| crystal | symmetry | functional | remark | result |
|---|---|---|---|---|
| Cs2CrI3Br | Pmn21 | r2SCAN+U | the magnetic order is undecided | net moment 0.00 μB per atom |
| NbWI2Cl4 | P-1 | r2SCAN+U+rVV10 | - | largest atomic moment 1.71 μB; magnetisation 0.00 T; lead of parallel spins over the best other order -21 meV per magnetic atom |
| YCo | Pm-3m | r2SCAN | - | volume 19.5 Å³ per atom |
| LiMgNi6C2 | Fm-3m | PBE | - | volume 10.9 Å³ per atom |